DFT (r2SCAN) predicts that a (100)-oriented SnCdNa₂S₄ surface [I4̄, No. 82] has an E_vac − E_VBM of 6.12 eV. DFT (r2SCAN) gives the (11-1) surface of Ag2InGaO4 [P2/m] an E_vac − E_VBM of 5.42 eV. r²SCAN+rVV10 gives a (001)-oriented scheelite WCaO₄ surface an E_vac − E_VBM of 7.85 eV. r²SCAN+rVV10 predicts that a (001)-oriented AlRbP surface [C2/m, No. 12] has an E_vac − E_VBM of 1.16 eV. r²SCAN+rVV10 predicts that the (010) surface of RuSbS [P21/c] has an E_vac − E_VBM of 4.89 eV. DFT (r2SCAN) gives the (100) surface of PbPo [Fm-3m] an E_vac − E_VBM of 4.62 eV. DFT (r2SCAN) predicts that a (130)-oriented ZnBiRbTe₃ surface [Cmcm, No. 63] has an E_vac − E_VBM of 4.80 eV. r²SCAN+rVV10 gives a (0001)-oriented 18R-SnSe₂ surface an E_vac − E_VBM of 6.30 eV. DFT (r2SCAN) gives a (110)-oriented LaPbCsF₆ surface [Imm2, No. 44] an E_vac − E_VBM of 7.29 eV. DFT (r2SCAN) gives a (110)-oriented SnCu₂Tl₂Te₄ surface [Fmm2, No. 42] an E_vac − E_VBM of 5.07 eV. r²SCAN+rVV10 gives the (001) surface of Cu2HgSnTe4 [I-42m] an E_vac − E_VBM of 4.80 eV. DFT (r2SCAN) predicts that the (100) surface of SrZr2O5 [Pnma] has an E_vac − E_VBM of 5.20 eV. r²SCAN+rVV10 gives a (001)-oriented HfBa₂S₄ surface [I4/mmm, No. 139] an E_vac − E_VBM of 4.71 eV. r²SCAN+rVV10 gives a (001)-oriented Mg₄RbAs₂P surface [P4/mmm, No. 123] an E_vac − E_VBM of 2.76 eV. r²SCAN+rVV10 predicts that the (101̄4) surface plane of dolomite (CaMgC₂O₆) has an E_vac − E_VBM of 6.62 eV. DFT (r2SCAN) gives the (110) surface of MgGeP2 [I-42d] an E_vac − E_VBM of 5.67 eV. DFT (r2SCAN) gives a (112)-oriented Bi₂Ba₅O₂ surface [P4/mmm, No. 123] an E_vac − E_VBM of 3.00 eV. DFT (r2SCAN) predicts that a (111̄)-oriented GeSi₂O₆ surface [C2/c, No. 15] has an E_vac − E_VBM of 8.57 eV. r²SCAN+rVV10 gives a (001)-oriented Bi₂CaO₄ surface [C2/m, No. 12] an E_vac − E_VBM of 5.82 eV. r²SCAN+rVV10 gives a (010)-oriented ZnSrF₄ surface [Cmc2₁, No. 36] an E_vac − E_VBM of 7.47 eV. DFT (r2SCAN) gives the (110) surface of Mg2ZnSeS2 [Cmc21] an E_vac − E_VBM of 6.65 eV. DFT (r2SCAN) predicts that the (110) surface of InPO4 [Pnma] has an E_vac − E_VBM of 7.54 eV. DFT (r2SCAN) predicts that a (010)-oriented AlZnON surface [Pmc2₁, No. 26] has an E_vac − E_VBM of 5.72 eV. DFT (r2SCAN) predicts that a (010)-oriented wolframite-type TaScO₄ surface has an E_vac − E_VBM of 7.29 eV. DFT (r2SCAN) gives the (011) surface of Ba3Ge2B6O16 [P-1] an E_vac − E_VBM of 6.46 eV. r²SCAN+D4 gives a (201̄)-oriented Sb₂AsSe₂ surface [C2/m, No. 12] an E_vac − E_VBM of 4.42 eV. DFT (r2SCAN) predicts that a (210)-oriented BiSrLi surface [Pnma, No. 62] has an E_vac − E_VBM of 3.93 eV. DFT (r2SCAN) gives a (110)-oriented CuSiON surface [Pmc2₁, No. 26] an E_vac − E_VBM of 4.46 eV. r²SCAN+rVV10 gives a (001)-oriented SnMgCu₂Te₄ surface [I4̄2m, No. 121] an E_vac − E_VBM of 4.94 eV. DFT (r2SCAN) gives a (100)-oriented BaLaCuO₅B surface [P4bm, No. 100] an E_vac − E_VBM of 5.40 eV. DFT (r2SCAN) predicts that a (010)-oriented double perovskite IrMgCa₂O₆ surface has an E_vac − E_VBM of 5.58 eV. DFT (r2SCAN) gives the (100) surface of HgBeSi2N4 [I-4] an E_vac − E_VBM of 5.48 eV.